Calculated properties

Within r2SCAN + T-matrix and Boltzmann transport, a Ca substitutional (Ca_{C}) in cubic diamond (carbon) (charge -1, 1 unpaired electron, no free-carrier scattering, 1e20 defects/cm³) (remark: this method missed its lab check on dopants that give free carriers; leaves out scattering by the defect's spin or reorientation) is found to have a phononic thermal conductivity kph at 200 K of 690 W/(m K), a phononic thermal conductivity kph at 400 K of 414 W/(m K) and a phononic thermal conductivity kph at 600 K of 370 W/(m K).

the F⁻ + MoOF⁺ ion-pair channel of gas-phase MoOF2 under electron impact was studied in B2GP-PLYP-D3(BJ)//ωB97X-D3(BJ) (remark: not checked against measurements), where its thermochemical threshold Eth(0 K) equals 10.61 eV.

Within RPBE + transition-state theory with r2SCAN vibrations, tetragonal copper dialuminide (I4/mcm) (stoichiometric crystal) (remark: the same calculation in r2SCAN missed its lab check on diffusion in compounds; a lower path may exist) is found to have an activation energy for net-transport (non-tracer) diffusion of whole formula units along the c axis at 300 °C of 1.71 eV, a log10 Dc of whole formula units (Dc in cm²/s, net transport along c, not tracer) at 100 °C of -24.1, a log10 Dc of whole formula units (Dc in cm²/s, net transport along c, not tracer) at 300 °C of -16.2 and a log10 Dc of whole formula units (Dc in cm²/s, net transport along c, not tracer) at 400 °C of -13.9.

Within HSE06 ΔSCF on r2SCAN geometries, an O atom (neighbours Zn at 1.99 Å (which has 5 O), In at 2.06 Å (5 O), In at 2.19 Å (6 O); 2.74 Å from the defect) at interstitial H (charge -1; as H on metal; nearest metals Ga at 1.6 Å, In at 2.2 Å, Zn at 3.2 Å, Zn at 3.3 Å and Zn at 3.3 Å) in amorphous In-Ga-Zn oxide (In:Ga:Zn = 3:1:2) (remark: not checked against measurements; a learned potential made the glass; usually not the lowest form at this charge; without the cell's charged background, about 0.2 eV higher per unit of positive charge) is found to have an O 1s chemical shift in binding energy, referenced to the average of all O sites in the defect-free film of -0.80 eV.

Within DFT (PBEsol), layered hexagonal (held flat) Al0.75Sc0.25N with Ca on 4.17% of the cation sites and Zr on 4.17% of the cation sites (stress-free, one quasi-random Al32Sc12Zr2Ca2N48 cell) (remark: not checked against measurements) is found to have a cell length a of 3.450 angstrom and a lattice constant c of 4.298 angstrom.

Within r2SCAN meta-GGA, the 12 O atoms (those within 4 Å of the defect) at an O vacancy (charge +2; the missing O was bonded to 2 In and 1 Ga; nearest metals In at 2.4 Å, In at 2.5 Å, Ga at 3.0 Å, In at 3.2 Å and Ga at 3.4 Å) in amorphous In-Ga mixed oxide with a molar In-to-Ga ratio of 3:1 (remark: not checked against measurements; a learned potential made the glass; without the cell's charged background, about 0.2 eV higher per unit of positive charge) is found to have a mean O 1s binding energy shift in the initial-state approximation, relative to the same atoms without the defect of 0.15 eV.

Within PBE0-D3(BJ) on r2SCAN+rVV10 geometries, the reaction Al-O + HCl → Al-Cl + H-O of one molecule with one Al-O bond in amorphous Al2O3 (at one 1.77 Å bond picked as typical, with the attacked Al bonded to 5 O, and the leaving O to 3 Al at angles of 130° and 134° to the bond) (remark: a learned potential made the glass; the molecule falls apart with no barrier; the attacked bond doesn't fully break) is found to have a calculated Γ-point band gap of the product supercell of 5.71 eV.

AlCl2 surface species on an Al3Ti(110) slab with aluminum termination was studied in rev-vdW-DF2 (remark: this method missed its lab check), where its formation energy referenced to solid Al and gas-phase HCl and H2 equals -3.44 eV.

A surface Ni atom (bonded to 4 Si, and to N of the adsorbate; level with the adsorbate-free surface's top heavy atom) beside reacted NF3 (split into N (on Ni and Si) and 3 × F (on Si)) on NiSi(010) (clean surface, Pnma indexing, b = shortest axis) (coverage 0.89 per nm²) was studied in r2SCAN on r2SCAN+rVV10 geometries (remark: the thin slab distorts; the surface is metastable, as it has a lower form; other products may be lower), where its net Bader charge of the nickel atom in the ground state equals -0.10 e and its Bader charge on core-ionised Ni, counting the hole's positive charge equals 0.20 e.

the gas-phase reaction Ir(MeCp)(CO)2 + H2 → IrH(CO)2 + MeCpH was studied in PBE0-D3(BJ), where its magnitude of the imaginary frequency at the transition state equals 1155 cm^-1, its H-H distance of the breaking bond at the TS equals 1.162 angstrom, its breaking Ir-C bond length in the transition state equals 2.859 angstrom, its length of the incipient C-H bond at the first-order saddle point equals 1.486 angstrom and its length of the incipient Ir-H bond at the first-order saddle point equals 1.674 angstrom.

Within DFT-LDA, (Y, Nb) co-doped monoclinic HfO2 (P21/c) with 3.12% Y and 3.12% Nb on the cation sites (stress-free, one quasi-random Hf30YNbO64 cell) (remark: not checked against measurements) is found to have a pseudocubic lattice parameter, shortest axis of 5.053 angstrom, a length of the middle pseudocubic axis of 5.147 angstrom and a longest pseudocubic axis of 5.215 angstrom.

The reaction [C2H3O2]* + Ru(C6H6)(chd) → [C2H3O2]Ru(C6H6)* + chd (Ru(C6H6)(chd) = (benzene)(1,3-cyclohexadiene)ruthenium) at a full inhibitor layer of acetic acid (bound by AcOH → C2H3O2* + ½ H2; 7.6 per nm²) on clean Ru(0001) surface (1.57 nm² cell) was studied in optB88-vdW//r2SCAN+rVV10 (remark: not checked against measurements), where its energy of the separated products relative to the separated reactants equals 2.71 eV.

the gas-phase dissociative ionization e⁻ + BMe(OH) → BMe + OH⁺ + 2 e⁻ was studied in CCSD(T)//ωB97X-D3(BJ) (remark: not checked against measurements), where its thermochemical threshold Eth(0 K) equals 17.98 eV.

Within scalar-relativistic r2SCAN, an isolated pair of neutral Na and Nb atoms (lowest electronic state found, classical scattering by the repulsive part of the potential, by centre-of-mass energy) (remark: not checked against measurements) is found to have a transport cross section at 100 eV of 3.46 Å², a transport cross section at 300 eV of 1.90 Å², a transport cross section at 1000 eV of 0.949 Å² and a transport cross section at 3000 eV of 0.441 Å².

the zinc–palladium neutral-atom pair in isolation (lowest electronic state found, classical scattering by the repulsive part of the potential, by centre-of-mass energy) was studied in scalar-relativistic Hartree-Fock (remark: not checked against measurements), where its transport cross section at 100 eV equals 4.32 Å², its transport cross section at 300 eV equals 2.69 Å², its transport cross section at 1000 eV equals 1.46 Å² and its transport cross section at 3000 eV equals 0.793 Å².

perovskite CaTiO3 with 3 Sn for Ti in 8 formula units (one quasi-random cell, stress-free, space group P1) was studied in r2SCAN+rVV10 (remark: not checked against measurements), where its O character of the VBM equals 0.95, its titanium character of the conduction-band-edge states equals 0.94 and its oxygen character of the conduction-band-edge states equals 0.05.

Within detailed balance with unit sticking on optB88-vdW//rev-vdW-DF2, CH3CH(CH3)NCHCHNC(CH2)CH3 on Ni-terminated δ-Ni2Si(100), axes b < a < c (remark: the same calculation in rev-vdW-DF2 missed its lab check on binding energies) is found to have a log10 k_des (s⁻¹) at 200 °C of -10.0, a log10 k_des (s⁻¹) at 300 °C of -4.6 and a log10 k_des (s⁻¹) at 400 °C of -0.8.

Within scalar-relativistic MP2, the copper–cesium neutral-atom pair in isolation (lowest electronic state found, head-on collision, by centre-of-mass energy) (remark: not checked against measurements) is found to have a r_min(E = 1 eV) of 2.015 angstrom, a r_min(E = 3 eV) of 1.857 angstrom, a r_min(E = 10 eV) of 1.622 angstrom, a r_min(E = 30 eV) of 1.378 angstrom and a r_min(E = 100 eV) of 1.105 angstrom.

Within HSE06 ΔSCF, an Al atom (bonded to 5 O at 1.78 to 1.95 Å; 1.9 Å into the amorphous Al2O3 from the interface) in a stack of amorphous Al2O3 on amorphous InGaZnO4 (remark: atoms' shifts narrowly missed their lab check; one small model of the interface; the frozen core made Al's shifts 12% off in test molecules) is found to have an Al 2p binding energy shift relative to the average inside the amorphous Al2O3 of -0.29 eV.

Within DD-r2SCAN, a Cr dopant on a Ga site (Cr_{Ga}) in monoclinic IGZO (P2/m) (with its cations ordered, in its lowest form at each charge) (remark: the supercell may bias an open shell's anisotropy; not checked against measurements) is found to have a minimum principal component of the elastic dipole tensor for q = 0 (positive = expansive) of -0.1 eV, a middle principal value of the elastic dipole tensor Pij at q = 0 (positive = expands the crystal) of 0.3 eV and a largest principal value of the elastic dipole tensor in charge state 0 (positive for lattice expansion) of 4.8 eV.

Within scalar-relativistic r2SCAN, the hydrogen–aluminum neutral-atom pair in isolation (lowest electronic state found, relative to the separate atoms) (remark: not checked against measurements) is found to have an interaction energy ΔE_int at 0.6 Å of 33.18 eV, an interaction energy ΔE_int at 0.7 Å of 20.88 eV, an interaction energy ΔE_int at 0.8 Å of 12.51 eV, an interaction energy ΔE_int at 0.9 Å of 6.874 eV, an interaction energy ΔE_int at 1 Å of 3.116 eV and an interaction energy ΔE_int at 1.1 Å of 0.645 eV.

Within r2SCAN+rVV10, the reaction O-H* + Hf(NMe2)4 → O-Hf(NMe2)3* + HNMe2 (first ligand exchange) on anatase TiO2(001) with a terminal hydroxyl coverage of 4.7 OH/nm² (1.28 nm² cell) (remark: not checked against measurements) is found to have an overall reaction energy, from separated reactants to separated products of -1.73 eV, a reaction energy to the adsorbed product state, referenced to the separated reactants, before desorption of -2.33 eV and an E_des of the gaseous product of 0.60 eV.

Within B2GP-PLYP-D3(BJ)//ωB97X-D3(BJ), the gas-phase dissociative ionization e⁻ + SnH2(OH2) → SnH2⁺ (as loosely held pieces) + H2O + 2 e⁻ (remark: not checked against measurements) is found to have a thermochemical threshold Eth(0 K) of 8.08 eV.

Within r2SCAN-D4//ωB97X-D3(BJ), the product complex of the gas-phase silylation CoCp(CO)2 + SiH4 → Co(SiH3)(CO)2 + CpH (singlet) (remark: not checked against measurements) is found to have a H − H(separated reactants) at 298 K of -9.2 kJ mol⁻¹.

one Li atom on suspended single-layer 1H-WS2 with two adjacent S2 double vacancies, each an empty column (where it lands) was studied in r2SCAN+rVV10, where its QTAIM charge of Li equals 0.91 e, its site-projected moment of Li (Hirshfeld scheme) equals 0.01 Bohr magnetons, its total magnetic moment equals 1 Bohr magnetons, its nearest-neighbour Li–S distance equals 2.45 angstrom and its nearest-neighbour Li–W distance equals 2.76 angstrom.

the BH2OC(CH3)(CHC(CH3)(O)) surface species on Cu(111) was studied in rev-vdW-DF2, where its zero-point energy change on adsorption (ΔZPE) equals -0.1 eV, its net charge of the adsorbed species by Bader analysis equals -0.47 e, its ΔΦ_ads at an area of 0.9 nm² per adsorbate equals -1.06 eV and its highest harmonic vibrational frequency of the adsorbate equals 3104 cm^-1.

Within rev-vdW-DF2//r2SCAN+rVV10, the reaction [CH2O3S]H* + RuO4 → [CH2O3S]ORuO2(OH)* at a full inhibitor layer of methanesulfonic acid (bound by MeSO3H + OH* → CH3SO3* + H2O; 3.4 per nm²) on amorphous SiO2 with 4.1 OH per nm² (1.45 nm² cell) (remark: not checked against measurements; an unconfirmed saddle; one patch of a glass that a learned potential made; the slab has a lower form) is found to have a transition-state energy relative to the separated reactants of 1.00 eV and an energy barrier with respect to the adsorbed state of 1.39 eV.

Within r2SCAN-D4//ωB97X-D3(BJ), gas-phase negative ion formation via e⁻ + SnI4 → SnI3⁻ + I (remark: not checked against measurements) is found to have a thermochemical threshold Eth(0 K) of -1.61 eV.

the gas-phase ion-pair formation e⁻ + PtMe(cod) → Pt(cod)⁺ + CH3⁻ + e⁻ (cod: 1,5-cyclooctadiene) was studied in ωB97M-V//ωB97X-D3(BJ) (remark: not checked against measurements), where its thermochemical threshold Eth(0 K) equals 8.54 eV.

An In atom (bonded to 5 O; 3.95 Å from the defect) at an O vacancy holding one H (charge +1; as H on metal; the missing O was bonded to 3 In and 1 Zn; nearest metals Zn at 1.6 Å, In at 2.1 Å, In at 2.6 Å, Zn at 3.0 Å and In at 3.0 Å) in amorphous oxide with a metal composition of In:Ga:Zn = 5:1:3 was studied in HSE06 on r2SCAN geometries (remark: such values missed their lab check, which had only other elements; a learned potential made the glass), where its quadrupole coupling constant C_Q of ¹¹⁵In equals 230 MHz.

Within r2SCAN+rVV10//rev-vdW-DF2, CCHCHC on Mo(321) (remark: the same calculation in rev-vdW-DF2 missed its lab check) is found to have an E_f (vs. CH4(g), H2(g)) of 3.35 eV.

Within B2GP-PLYP-D3(BJ)//ωB97X-D3(BJ), the gas-phase ion-pair formation e⁻ + MeNHNH2 → NHMe⁺ (rearranged) + NH2⁻ + e⁻ (parent molecule: methylhydrazine) (remark: not checked against measurements) is found to have a thermochemical threshold Eth(0 K) of 7.89 eV.